Calculated properties

| Crystal | Symmetry | Case | Method | Result |
|---|---|---|---|---|
| LiMgP | Pnma | - | DFT (r2SCAN) | nearest neighbours (Mg–P) 2.55 Å; nearest neighbours (Li–P) 2.60 Å |
| YRuZn | Imma | 99Ru Mössbauer spectrum | DFT (r2SCAN) | isomer shift against Ru metal (Ru) -0.15 mm/s; quadrupole coupling (Ru) -0.40 mm/s; field gradient Vzz (Ru) -5.17 ×10²¹ V/m²; field gradient's asymmetry (Ru) 0.23 |
| GaRuF6 | R-3 | - | DFT (r2SCAN) | magnetisation 0.12 T |
| Ti3Rh3Ge2Si | P-62m | - | DFT (r2SCAN) | bulk modulus 196 GPa |
| Mn2GeS4 | Fd-3m | - | DFT (r2SCAN) | electrons per atom (filled shells, Mn 3d) 5.3; band centre from the Fermi level (filled shells, Mn 3d) -3.01 eV; electrons per atom (filled shells, Ge 4s) 1.3; band centre from the Fermi level (filled shells, Ge 4s) -10.76 eV; electrons per atom (filled shells, Ge 4p) 2.1; electrons per atom (filled shells, S 3p) 4.8 |
| Sr2MgPt4Ga3 | P-4m2 | - | DFT (r2SCAN) | mean Bader charge (Sr) 1.42 e; mean Bader charge (Mg) 1.56 e; mean Bader charge (Pt) -1.37 e; mean Bader charge (Ga) 0.37 e |
| RbTlClF | P3m1 | - | r²SCAN+rVV10 | formation energy -2.0 eV per atom |
| PbAcCu2F8 | I-4 | - | r²SCAN+U | electrons per atom (filled shells, Ac 6d) 0.8; band centre from the Fermi level (filled shells, Ac 6d) -5.88 eV; electrons per atom (filled shells, Ac 5f) 0.4; band centre from the Fermi level (filled shells, Ac 5f) -5.43 eV; electrons per atom (filled shells, F 2p) 5.6; band centre from the Fermi level (filled shells, F 2p) -5.22 eV |